C₂₃H₁₉N₃S₂ (C2) by r2SCAN+rVV10 shifted to the HSE06 gap → direct-transition absorption onset at α = 1 × 10⁴ cm⁻¹ 3.62 eV, calculated optical absorption onset relative to E_g 0.15 eV, direct-transition absorption onset at α = 10 × 10⁴ cm⁻¹ 3.78 eV, direct absorption coefficient at 589 nm 0.00 per μm, ideal solar cell efficiency for a 0.5 μm thick absorber with direct absorption only 0.8 %
ZnCo(TeO₃)Br₂ (Pccn) by r2SCAN+U+rVV10 → enthalpy of formation -1.17 eV per atom
LaY2Sb3 (P-3m1) by r2SCAN+rVV10 → orbital-resolved DOS at E_F for La 5d (eV⁻¹ per La atom) 0.13, orbital-resolved DOS at E_F for La 4f (eV⁻¹ per La atom) 0.029, orbital-resolved DOS at E_F for Y 4d (eV⁻¹ per Y atom) 0.11, orbital-resolved DOS at E_F for Sb 5s (eV⁻¹ per Sb atom) 0.00, orbital-resolved DOS at E_F for Sb 5p (eV⁻¹ per Sb atom) 0.084
K₂MnBr₄Cl₂ (I4/mmm) by r2SCAN+U+rVV10 → electron band mass 0.91 m0
Ca₃Cu₂Al₂ (Pbcm) by r2SCAN → Drude plasma energy ħΩ_p 2.08 eV, rms band velocity at the Fermi level 2.82 ×10⁵ m/s, bulk resistivity × electron mean free path 34.5 ×10⁻¹⁶ Ω m², lowest plasma frequency ω_p 1.63 eV, largest principal value of ω_p 2.66 eV, resistivity–mean free path product along the best axis 23.2 ×10⁻¹⁶ Ω m²
Cs2RaP2O6 (R-3m) by r2SCAN → calculated smallest direct band-gap energy E_g,dir 5.47 eV, calculated E_gap with SO coupling 5.00 eV
YCoCuSi2 (I-4m2) by r2SCAN → worst-axis resistivity scaling figure of merit ρ_0 × λ 18.5 ×10⁻¹⁶ Ω m², current spin polarization 52 %
Y₂RhSn (P2₁/m) by r2SCAN → elastic stiffness C46 7.2 GPa